thortveitite-type scandium digermanate (No. 12); MN12-SX; calculated largest eigenvalue gap in the neighborhood of the Fermi level: 6.220 eV; calculated energy gap between occupied and unoccupied states: 6.220 eV
AgNa2P (No. 63), Ca dopant on a Na site, site fraction 1/16; DFT (LDA); calculated largest eigenvalue gap in the neighborhood of the Fermi level: 0.662 eV; calculated energy gap between occupied and unoccupied states: 0.000 eV
Al6GaP2As5 (No. 44), neutral As-site vacancy (site 1 of 5), cell size N_atoms = 28; DFT-r2SCAN; calculated largest eigenvalue gap in the neighborhood of the Fermi level: 0.828 eV; calculated energy gap between occupied and unoccupied states: 0.000 eV
In4ClI3 (No. 65); DD-r2SCANH; calculated largest eigenvalue gap in the neighborhood of the Fermi level: 2.067 eV; calculated energy gap between occupied and unoccupied states: 2.067 eV